Calculated properties

Hg1 Pd5 (space group Cm, #8) | LDA | E_f: -0.10 eV/atom
sulvanite-type copper tantalum selenide (space group P-43m, #215) | r²SCAN+rVV10 | E_f: -0.57 eV/atom
Ca3 La2 Ni6 (space group R-3m, #166) | r²SCAN+rVV10 | E_f: -0.16 eV/atom
FeRh2Zn (space group P4/mmm) | r²SCAN | E_f: -0.40 eV/atom
H1 Se2 Y1 (space group Pmn21, #31) | r²SCAN | E_f: -1.35 eV/atom
SmTa26BC26 (space group P-3m1) | r²SCAN | E_f: -0.66 eV/atom
Pt4 Sc1 (space group P4/m, #83) | r²SCAN | E_f: -0.88 eV/atom
N6 Ti5 Zr1 (space group C2/m, #12) | r²SCAN | E_f: -1.91 eV/atom
Cs2 Cu3 O4 (space group C2/m, #12) | r²SCAN+U+rVV10 | E_f: -1.03 eV/atom
Ta3Ir4Al2Sb3 (space group P-43m) | r²SCAN+rVV10 | E_f: -0.65 eV/atom
CdIn10SnTe12Se6 (space group P1) | r²SCAN+rVV10 | E_f: -0.42 eV/atom
PdSn (space group Pnma) | r²SCAN | E_f: -0.50 eV/atom
Nd4Si2O7S3 (space group I41/amd) | r²SCAN | E_f: -3.16 eV/atom
Na6 Sb5 Sc3 Se15 (space group Cm, #8), no spin | r²SCAN+rVV10 | E_f: -1.10 eV/atom
La8 Mo7 O24 (space group P-1, #2) | r²SCAN+U | E_f: -2.97 eV/atom
tricalcium silicate (Ca3SiO5) (space group I4/mcm, #140) | r²SCAN | E_f: -3.24 eV/atom [experiment: Ca3SiO5 (phase not stated): formation enthalpy -688 kcal/mol (298 K)]
Mn3Sb (space group P63/mmc) | r²SCAN | E_f: -0.03 eV/atom
Ag1 Au6 O14 Sc7 (space group R-3, #148) | r²SCAN | E_f: -2.45 eV/atom
As2 S1 Se1 Si2 Ti1 (space group Pnma, #62) | r²SCAN | E_f: -0.65 eV/atom
Al3 Ga1 In3 N12 Sb1 Sn1 Zn3 (space group P1, #1) | r²SCAN+rVV10 | E_f: -0.53 eV/atom
tin sesquiselenide (Sn2Se3) (space group C2/m, #12) | r²SCAN+rVV10 | E_f: -0.41 eV/atom
high-temperature LaIr2Si2 | r²SCAN | E_f: -1.10 eV/atom
Cd1 S1 Se1 (space group Pca21, #29) | r²SCAN | E_f: -0.47 eV/atom
AgIn7Ga8Al16O48 (space group P2) | HSE | E_f: -2.31 eV/atom
F5 K1 Mo2 O4 (space group Pmn21, #31) | HSE06+D3 | E_f: -2.37 eV/atom
LiMn5N6 (space group C2/m) | r²SCAN | E_f: -0.63 eV/atom
CsCa3O (space group Cmcm) | r²SCAN | E_f: -1.21 eV/atom
Sr2NF (space group R-3m) | r²SCAN | E_f: -2.07 eV/atom
Nb1 Ru2 (space group Immm, #71) | r²SCAN | E_f: 0.00 eV/atom
barium ruthenate (BaRuO3) (space group P63/mmc, #194) | r²SCAN | E_f: -2.04 eV/atom
TiB2O5 (space group Pbcn) | r²SCAN | E_f: -2.83 eV/atom
Ca1 O4 Y2 (space group Pnma, #62) | r²SCAN | E_f: -3.63 eV/atom